DFT results

compound & case & functional & remark & result \\
\hline
hcp Ru(0001) / D513 Pd2Al3(11-20) junction & ordered bottom → top, 12:2 lateral supercell, strained ≤2.4%, close-packed directions in parallel & PBEsol + Landauer transport & the same calculation in r2SCAN missed its lab check on sharp joins of pure metals; an idealized interface & specific resistance 2.36 fΩ m²; mean electron reflection probability (incident from the lower Ru) 83.2 %; mean electron reflection probability (incident from the upper Pd2Al3) 49.5 %; Landauer conductance per area 0.2813 ×10¹⁵ S/m² \\
Σ7 (21-30) twin boundary in WC-type WC & - & r²SCAN + Landauer transport & this method missed its lab check on pure metals' clean boundaries & specific resistance 13.8 fΩ m²; mean electron reflection probability 78.8 %; Landauer conductance per area 0.05724 ×10¹⁵ S/m² \\
the (31-42) twin boundary in hcp Ti & - & PBEsol + Landauer transport & the same calculation in r2SCAN missed its lab check; may depend on the cell's size; its magnetic state is unsure & specific resistance 2.59 fΩ m²; mean electron reflection probability 62.1 %; Landauer conductance per area 0.2396 ×10¹⁵ S/m² \\
Ir (fcc)/CuAl (C2/m) interface in the (111)/(010) orientation & lower crystal first, 21:2 ratio of surface cells, max. strain 1.6%, 3° between close-packed directions of adjacent crystals & LAK + Landauer transport & the same calculation in r2SCAN missed its lab check on sharp joins of pure metals; an idealized interface & specific resistance 1.43 fΩ m²; mean electron reflection probability (incident from the lower Ir) 78.5 %; mean electron reflection probability (incident from the upper CuAl) 36.2 %; Landauer conductance per area 0.4008 ×10¹⁵ S/m² \\
Ta (bcc)/Rh (fcc) heterojunction with (110)/(111) interface planes & lower crystal first, 9:11 ratio of surface cells, max. strain 0.3%, 5° between close-packed directions of adjacent crystals & r²SCAN + Landauer transport & this method missed its lab check; an idealized interface; it has moments that may be an artifact & specific resistance 0.855 fΩ m²; mean electron reflection probability (incident from the lower Ta) 57.4 %; mean electron reflection probability (incident from the upper Rh) 66.9 %; Landauer conductance per area 0.7275 ×10¹⁵ S/m² \\
Σ7 (41-50) twin boundary in WC-type MoP & - & PBEsol + Landauer transport & the same calculation in r2SCAN missed its lab check on pure metals' clean boundaries & specific resistance 3.15 fΩ m²; mean electron reflection probability 66.1 %; Landauer conductance per area 0.2094 ×10¹⁵ S/m² \\
asymmetric 50.1° grain boundary (2 -3 0)/(-2 8 -7) (Σ39) in fluorite CoSi2 & - & PBEsol + Landauer transport & the same calculation in r2SCAN missed its lab check on pure metals' clean boundaries; a lower structure may exist & specific resistance 1.95 fΩ m²; mean electron reflection probability (incident from the (2 -3 0) grain) 61.1 %; mean electron reflection probability (incident from the (-2 8 -7) grain) 61.3 %; Landauer conductance per area 0.3143 ×10¹⁵ S/m² \\
intrinsic stacking fault on (1 1 1) with displacement vector 1/6[1 1 -2] in fcc Al & - & LAK + Landauer transport & the same calculation in r2SCAN missed its lab check & specific resistance 0.106 fΩ m²; mean electron reflection probability 12.7 %; Landauer conductance per area 1.199 ×10¹⁵ S/m² \\
Σ99 (771)[1-10] symmetric tilt grain boundary in fcc Cu & - & r²SCAN + Landauer transport & this method missed its lab check; may depend on the cell's size & specific resistance 0.0825 fΩ m²; mean electron reflection probability 8.80 %; Landauer conductance per area 1.067 ×10¹⁵ S/m² \\
fcc Cu(111) / D022 Al3V(112) junction & lower crystal first, 19:4 ratio of surface cells, max. strain 2%, 23° between close-packed directions of adjacent crystals & LDA + Landauer transport & the same calculation in r2SCAN missed its lab check on sharp joins of pure metals; an idealized interface; sensitive to the cell, as the crystal has few channels; its magnetic state is unsure & specific resistance 9.08 fΩ m²; mean electron reflection probability (incident from the lower Cu) 93.7 %; mean electron reflection probability (incident from the upper Al3V) 35.0 %; Landauer conductance per area 0.07083 ×10¹⁵ S/m² \\
the bcc Mo(110) / CsCl-type RuAl(110) junction & listed from the bottom up, matched at 11:6 surface cells, strained by up to 0.6%, each crystal's close-packed rows turned from the last one's by 9° & r²SCAN + Landauer transport & this method missed its lab check on sharp joins of pure metals; an idealized interface; it has moments that may be an artifact & specific resistance 1.18 fΩ m²; mean electron reflection probability (incident from the lower Mo) 56.5 %; mean electron reflection probability (incident from the upper RuAl) 62.8 %; Landauer conductance per area 0.5047 ×10¹⁵ S/m² \\
Σ65 (11 3 0)[001] symmetric tilt grain boundary in bcc W & - & r²SCAN + Landauer transport & this method missed its lab check & specific resistance 0.944 fΩ m²; mean electron reflection probability 45.2 %; Landauer conductance per area 0.4791 ×10¹⁵ S/m² \\
asymmetric 48.9° grain boundary (1 -4 0)/(-10 -2 7) (Σ51) in fcc Rh & - & LAK + Landauer transport & the same calculation in r2SCAN missed its lab check & specific resistance 0.444 fΩ m²; mean electron reflection probability (incident from the (1 -4 0) grain) 51.5 %; mean electron reflection probability (incident from the (-10 -2 7) grain) 50.8 %; Landauer conductance per area 1.154 ×10¹⁵ S/m² \\
hcp Ru(0001) / L10 TiAl(101) junction & ordered bottom → top, 4:2 lateral supercell, strained ≤2.7%, close-packed directions in parallel & r²SCAN + Landauer transport & this method missed its lab check on sharp joins of pure metals; an idealized interface; may not be converged; its magnetic state is unsure & specific resistance 1.27 fΩ m²; mean electron reflection probability (incident from the lower Ru) 72.2 %; mean electron reflection probability (incident from the upper TiAl) 45.6 %; Landauer conductance per area 0.4637 ×10¹⁵ S/m² \\
the Σ9 (111)/(-1-15)[1-10] asymmetric tilt grain boundary in CsCl-type IrAl & - & PBEsol + Landauer transport & the same calculation in r2SCAN missed its lab check on pure metals' clean boundaries; may not be converged & specific resistance 12.1 fΩ m²; mean electron reflection probability (incident from the (111) grain) 79.8 %; mean electron reflection probability (incident from the (-1-15) grain) 80.2 %; Landauer conductance per area 0.06600 ×10¹⁵ S/m² \\
Mo/N/Mo sandwich with bcc (110) leads and an N coverage of 3.6 atoms/nm² & listed in order from bottom to top, close-packed rows aligned in plane & LAK + Landauer transport & the same calculation in r2SCAN missed its lab check on sharp joins of pure metals; an idealized interface & specific resistance 0.494 fΩ m²; mean electron reflection probability 35.6 %; Landauer conductance per area 0.7196 ×10¹⁵ S/m² \\